Simulation summary

formula; symmetry; functional; remark; K_0 [GPa]
Bi2Au3NaKCs; R3m, #160; PET-OMAD-S (machine-learned potential); -; 19
SnLi2Rb2O4; C2/m, #12; DFT (PBEsol); -; 70
WZr2Si6; C222, #21; PET-OMat-S (machine-learned potential); -; 145
IrZrLiSi; F-43m, #216; PET-MAD-S 1.6 (machine-learned potential); -; 149
V2CSn; R-3m; DFT (PBEsol); -; 141
lanthanum aluminum germanide (LaAlGe); I4_1md, #109; PET-OMAD-S (machine-learned potential); -; 73
AlGa3BSb5; Imm2, #44; DFT (PBEsol); -; 59
ZnY2Si2; Immm, #71; HSE06 hybrid DFT; -; 87
TaIr; Cmcm; MACE-MPA-0 (machine-learned potential); -; 272
LaPtSb; P3m1; PET-MAD-S 1.6 (machine-learned potential); doubtful; 83
ordered Mn2FeGe0.5Si0.5; P-4m2, #115; PET-OMat-S (machine-learned potential); -; 221
Ga4Pb3CdO10; P1, #1; r2SCAN meta-GGA; -; 45